DFT results

the reaction CNCO* → CN* + CO* on Ru(10-15); r2SCAN+rVV10//rev-vdW-DF2 (remark: the same calculation in rev-vdW-DF2 missed its lab check; no saddle was found on the path); maximum energy along the proposed reaction path, relative to the adsorbed reactant: 0.00 eV
single palladium solute atom on a substitutional site 4.4 Å below the (110) surface of molybdenum; RPBE on rescaled rev-vdW-DF2 geometries (remark: the same calculation in rev-vdW-DF2 missed its lab check on pure metals); substitutional formation energy E<sub>form</sub> (Pd supplied by solid palladium, Mo removed to solid molybdenum): 0.88 eV
TiZrPb<sub>2</sub>O<sub>6</sub> in R3m, Nb at the Zr position; HSE06 (remark: a charge may not be stable; this method missed its lab check on levels); zero-phonon line for hole capture in charge state 0: 3.23 eV; relaxation energy for hole capture in charge state 0: 0.87 eV; average phonon energy for hole capture in charge state 0: 78 meV; lower limit of the Huang-Rhys parameter for hole capture at q = 0: 11.0; ΔE<sub>b</sub> (classical, nonradiative hole capture, q = 0): 1.62 eV; emission maximum assuming radiative hole capture by a center of charge 0: 2.37 eV
amorphous phase of In-Ga-Zn-O with 10:1:1 cation stoichiometry, In atom (bonded to 5 O; 3.56 Å from the defect) at an O vacancy holding one H (charge +1; as H on metal; the missing O was bonded to 2 In and 1 Ga; nearest metals Ga at 2.0 Å, In at 2.4 Å, In at 2.7 Å, In at 3.1 Å and In at 3.3 Å); HSE06 on r2SCAN geometries (remark: such values missed their lab check, which had only other elements; a learned potential made the glass; the sign means little, as η is near 1); ¹¹⁵In quadrupolar coupling constant C_Q: -154 MHz
SrTiO<sub>3</sub> in its perovskite form, (111) film clamped to the lattice of BaSnO3, space group Cc, pseudocubic axes a ≤ b ≤ c; r2SCAN+rVV10 (remark: not checked against measurements; omits the quantum motion that keeps real SrTiO3 non-polar); mean polar off-centring of titanium along the a axis: 0.171 Å; mean Ti polar displacement along the b axis: 0.139 Å; mean polar off-centring of titanium along the c axis: 0.138 Å
pristine (100) surface of TiN, MoCl5 adsorbed on a full inhibitor layer of butanal (bound by butanal → C4H7O* + ½ H2; 5.6 per nm²), 1.78 nm² cell; r2SCAN+rVV10 (remark: the adsorbed precursor is ionized, so this holds only at about one per cell); nearest-neighbour distance from the molecule's Cl to inhibitor H: 2.61 Å; Mo height of the precursor above the pristine layer's top heavy atom: 0.4 Å; Q<sub>Bader</sub>(adsorbate): -0.77 e
wurtzite AlN in which Ca replaces 18.8% of the cations and 6.25% of the N sites are left vacant for charge compensation, stress-free, one quasi-random Al39Ca9N45 cell; HSE06 on r2SCAN+rVV10 geometries (remark: this method missed its lab check); computed electronic band gap (counting any defect levels): 1.7 eV
bixbyite In<sub>2</sub>O<sub>3</sub>, pair made of Al at the In position and C at the O position, charge +2, on the In site with 6 O at 2.13 to 2.23 Å, atom: O with 1 C at 1.29 Å and 2 In at 2.26 to 2.40 Å, 1.3 Å from the defect; r2SCAN ΔSCF (remark: such values missed their lab check); O 1s BE shift due to initial-state effects, relative to the perfect lattice: 2.59 eV
Si(110)/SiO<sub>2</sub>/HfO<sub>2</sub> stack, O atom (bonded to 2 Si at 1.64 Å with an angle of 129°; 3.0 Å from the defect's centre; 1.5 Å into the amorphous SiO2 from the Si/SiO2 interface at the channel's upper face) at a Si dangling bond (backed by three Si, a centre of the Pb family) (charge 0; spin moment 1 μB; 0.9 Å into the Si from the Si/SiO2 interface at the channel's upper face) in a stack; HSE06 ΔSCF (remark: atoms' shifts narrowly missed their lab check; one small model of the interface; the mean of any spin-split line); ΔBE of O 1s (reference: mean line inside the a-SiO<sub>2</sub> on top of the channel, defect absent): -0.49 eV
Lu-doped m-ZrO<sub>2</sub> (P21/c), 18.8 cat% Lu, with 4.69% compensating O vacancies, stress-free, one quasi-random Zr26Lu6O61 cell; r2SCAN (remark: the monoclinic phase is strongly distorted); direction-averaged clamped-strain static permittivity: 19.7; lowest eigenvalue of the clamped static dielectric tensor: 17.5; intermediate principal component of the static permittivity tensor (clamped): 20.3; largest eigenvalue of the static dielectric tensor at fixed strain: 21.4
gaseous SiClBr3, name: tribromochlorosilane; PBE0-D3(BJ)//ωB97X-D3(BJ); vertical ionization energy: 10.40 eV; adiabatic IE: 10.21 eV
Si–H bond-breaking reaction of SiH<sub>3</sub>-H with water in the aqueous phase, 3 further explicit waters, in pure water, direct path with no adduct; PBE0-D3(BJ)/SMD//B3LYP-D4 (remark: this method missed its lab check); overall free-energy barrier ΔG‡ (25 °C, largest climb from the reactants or any earlier minimum): 117.8 kJ/mol; decadic logarithm of the Eyring–Polanyi rate per bond in s⁻¹ at 25 °C in neat water: -7.8
SiO2 on the polar faces of 4H-SiC, O atom (bonded to 1 H at 0.98 Å and 2 Si at 1.76 Å; 4.2 Å from the defect's centre; 4.3 Å into the amorphous SiO2 from the interface at the Si face (0001) of 4H-SiC) at an O vacancy (charge +2; 3.8 Å into the amorphous SiO2 from the interface at the C face (000-1) of 4H-SiC) in a stack; PBEsol ΔSCF on HSE06 geometries (remark: atoms' shifts narrowly missed their lab check; one small model of the interface; atoms move off their sites; not converged with the cell's size); oxygen 1s binding energy minus its average over the interior of the amorphous SiO<sub>2</sub> lacking the defect: 3.68 eV; initial-state term of the O 1s XPS chemical shift, measured from the mean peak position within the amorphous SiO<sub>2</sub> layer of the model without the defect: 3.58 eV
single ruthenium solute atom on a substitutional site 4.6 Å below the (110) surface of tantalum; BEEF-vdW on rescaled rev-vdW-DF2 geometries (remark: the same calculation in rev-vdW-DF2 missed its lab check on pure metals); substitutional formation energy E<sub>form</sub> (Ru supplied by solid ruthenium, Ta removed to solid tantalum): -1.16 eV
amorphous phase of In-Ga-Zn-O with 4:1:1 cation stoichiometry, O atom (bonded to 3 In; 3.18 Å from the defect) at an O vacancy (charge +2; the missing O was bonded to 3 In and 1 Zn; nearest metals Zn at 2.1 Å, In at 2.4 Å, In at 2.7 Å, In at 2.8 Å and Ga at 3.2 Å); LAK on r2SCAN geometries (remark: such values missed their lab check; a learned potential made the glass; includes a lasting rearrangement of the glass); ¹⁷O QCC (C_Q): 5.55 MHz
amorphous WO3 with 4.1 OH per nm² (a model of tungsten's native oxide), reaction O-[C3H9Si]* + MoCl5 → O-MoCl4* + [C3H9Si]Cl at a full inhibitor layer of (dimethylamino)trimethylsilane (bound by SiMe3(NMe2) + H* → SiC3H9* + C2H7N; 2.7 per nm²), less one molecule per cell,, 1.46 nm² cell; r2SCAN+rVV10 (remark: not checked against measurements; an unconfirmed saddle; one patch of a glass that a learned potential made); E<sub>TS</sub> relative to the separated reactants: 1.72 eV; reaction barrier from the adsorbed state: 2.60 eV
fluorite-type CoSi2 in Fm-3m, Ir on Co's site; PBEsol (remark: not checked against measurements); triply degenerate eigenvalue of the elastic dipole tensor (> 0 for dilatation of the crystal): 9.7 eV
amorphous In-Zn oxide (In:Zn = 5:1), In atom (neighbours O at 2.05, 2.06, 2.13 and 2.14 Å; H at 1.92 Å; nearest metal Zn at 3.06 Å; 1.92 Å from the defect) at an O vacancy holding two H (charge +2; as one H on metal and a hydroxyl; the missing O was bonded to 3 In; nearest metals In at 2.1 Å, In at 2.1 Å, In at 2.3 Å, In at 3.4 Å and In at 3.6 Å); HSE06 ΔSCF on r2SCAN geometries (remark: not checked against measurements; a learned potential made the glass; includes a lasting rearrangement of the glass; without the cell's charged background, about 0.2 eV higher per unit of positive charge); In 3d core-level binding energy shift relative to the In average in the defect-free film: 0.15 eV
Al–N bond cleavage by aqueous HCl in [Al(OH)<sub>3</sub>–NH<sub>2</sub>]⁻ (a cluster model of AlN in alkaline solution), 3 further explicit waters, etchant at 1 mol/L, its parts already together, a path on which the metal first binds the new group; LC-ωPBE-D3(BJ)/SMD//B3LYP-D4 (remark: this method missed its lab check; includes the metal's uptake of water; the metal may hold too few waters); relative Gibbs energy of the pre-reactive complex (25 °C, separated reactants as zero): -110.5 kJ/mol; Gibbs free energy of the first transition state (Al-Cl bond formation) relative to the separated reactants at 25 °C: -100.2 kJ/mol; ΔG of the intermediate vs. separated reactants (bond intact, new ligand other than H2O on the metal, 25 °C): -110.7 kJ/mol; ΔG<sub>TS2</sub> relative to the free reactants (Al-N breaking, T = 25 °C): -69.1 kJ/mol; Gibbs free energy of the product complex relative to the separated reactants at 25 °C: -89.3 kJ/mol
InGaZnO<sub>4</sub> (amorphous, quench rate = 3 K/ps), In atom (bonded to 5 O; 3.97 Å from the defect) at an O vacancy (charge +2; the missing O was bonded to 1 In, 1 Ga and 1 Zn; nearest metals Ga at 2.2 Å, In at 2.3 Å, Zn at 2.3 Å, Zn at 2.7 Å and Zn at 3.2 Å); r2SCAN (remark: such values missed their lab check, which had only other elements; a learned potential made the glass); ¹¹⁵In quadrupolar coupling constant C_Q: -157 MHz; EFG tensor asymmetry: 0.71
aqueous germanium–germanium bond oxidation in the Ge(GeH<sub>3</sub>)F<sub>2</sub>–GeH<sub>3</sub> cluster model of Ge with peracetic acid as the oxidant, 3 further explicit waters, etchant at 1 mol/L, multistep oxidation; LC-ωPBE-D3(BJ)/SMD//B3LYP-D4 (remark: this method missed its lab check; the change with temperature is unreliable; ωB97M-V's barriers for Ge and SiGe are far above those from measured etch rates); log10 of the Eyring rate constant per bond (s⁻¹) at 80 °C and 1 M etchant: -8.2
H_i defect in amorphous In-Ga-Zn oxide, cation ratio In:Ga:Zn = 1:1:2, mean over samples, Fermi level at the conduction band minimum, against ½H2; HSE06 (relaxed in HSE06) (remark: a learned potential made the glass; not checked against measurements); formation energy at the most stable site in charge state +1: -0.96 eV; formation energy at the energetically preferred site for net charge -1, taking only the hydride form for the -1 state: 0.58 eV
amorphous SiO<sub>2</sub> bearing 4.1 OH groups per square nanometer, C atom (in a molecule with no bond to the surface; bonded to 3 H and N; one of 10 alike) of intact adsorbed Ta(NMe2)5, coverage 0.69 per nm²; PBEsol ΔSCF on r2SCAN+rVV10 geometries (remark: not checked against measurements; one small patch, and a learned potential made the glass; the surface is metastable, as it has a lower form; at best metastable, as a reacted form is lower); core-level C 1s binding-energy shift (relative to C bonded to 3 H and N in gaseous Ta(NMe2)5): -0.08 eV
HfZrO4 in Pc, F on O's site, polar orthorhombic phase, Hf and Zr in alternate (001) planes, charge +1, on the O site with 2 Hf at 2.04 to 2.13 Å and 1 Zr at 2.17 Å, atom: Zr with 6 O at 2.03 to 2.25 Å and 1 F at 2.32 Å, 2.3 Å from the defect; r2SCAN; ground-state Bader charge of Zr: 2.67 e; Bader charge difference Δq of Zr (defective minus pristine crystal): 0.00 e
amorphous phase of In-Ga-Zn-O with 2:3:1 cation stoichiometry, O atom (bonded to 3 Ga and 1 Zn; 3.47 Å from the defect) at an O vacancy (charge +2; the missing O was bonded to 1 In and 2 Ga; nearest metals In at 2.1 Å, Ga at 2.3 Å, Ga at 2.5 Å, Ga at 2.6 Å and Ga at 3.5 Å); LAK on r2SCAN geometries (remark: such values missed their lab check; a learned potential made the glass; the sign means little, as η is near 1); ¹⁷O QCC (C_Q): 2.16 MHz
HfO<sub>2</sub> in Pca2<sub>1</sub>, N at the O position, charge +2, spin 1/2, on the O site with 3 Hf at a mean 2.10 Å, about C1 symmetry, nucleus: Hf with 6 O at 1.99 to 2.28 Å and 1 N at 2.10 Å, 2.1 Å from the atom with the most spin; HSE06 (remark: the electron may be partly the host's own); Voronoi spin population of the atom: 0.001 electrons; d contribution to the site's PAW-sphere spin magnetisation: -0.002 electrons
(01-12) surface of α-AlF<sub>3</sub> at its pentacoordinate site, ligand transfer F* + Al(CH3)3 → CH3* + AlF(CH3)2, which hands CH3 to a top Al atom (originally bonded to 5 F), 1.92 nm² cell; RPBE//r2SCAN+rVV10 (remark: not checked against measurements); E<sub>ads</sub> of the reactant prior to reaction (more negative = stronger binding): -0.65 eV; reaction energy ΔE = E(separated products) − E(separated reactants): 0.78 eV
gallium zinc oxide (amorphous, 5 Ga per 1 Zn), O vacancy (charge +1; the missing O was bonded to 3 Ga; nearest metals Ga at 1.8 Å, Ga at 2.0 Å, Ga at 2.3 Å, Ga at 3.2 Å and Ga at 3.7 Å); r2SCAN (remark: not checked against measurements; a learned potential made the glass; this form is never the stable one in HSE06); standard deviation σ of the entire In, Ga and H hyperfine pattern in ESR: 95.5 mT; residual In, Ga and H hyperfine-induced ESR width without the dominant nucleus (SD of the full spectrum about its centre): 11.7 mT; spin PR (fraction of the ~170-atom supercell): 0.032
gaseous Fe(allyl), name: (allyl)iron; ωB97M-V//ωB97X-D3(BJ) (remark: not checked against measurements; a ground state's spin is unsure); vertical ionization energy: 6.52 eV; E(neutral) − E(anion) with both at the neutral equilibrium geometry: 0.84 eV; electron affinity E(optimized neutral) − E(optimized anion): 0.91 eV
amorphous phase of In-Ga-Zn-O with 5:1:6 cation stoichiometry, O atom (bonded to 1 In and 2 Zn at 1.89 to 2.03 Å), defect-free, quenched sample 4; r2SCAN (remark: such values missed their lab check; a learned potential made the glass); ¹⁷O QCC (C_Q): 4.52 MHz; EFG tensor asymmetry: 0.58
BN in F-43m, Mn at the B position, in its lowest form at each charge; r2SCAN (remark: the spin is unsure; not checked against measurements); (0/-) level relative to the valence band maximum: 2.57 eV; pressure coefficient of ε(0/-1) − E<sub>V</sub>: 9 meV/GPa; shift per unit pressure of the (0/-1) trap depth measured from the conduction band edge, E<sub>C</sub> − E<sub>T</sub>: -5 meV/GPa
Bi<sub>3</sub>Ba in Pm-3m, r2SCAN structure; r2SCAN + Boltzmann transport with a constant relaxation time (remark: this method missed its lab check on Hall coefficients for a constant mean free path; without dispersion, so weakly bound layers or chains may lie too far apart; the lattice has imaginary phonons at 295 K in one or more functionals); low-field ordinary Hall constant at 295 K (positive if hole-like): 1.31 ×10⁻¹⁰ m³/C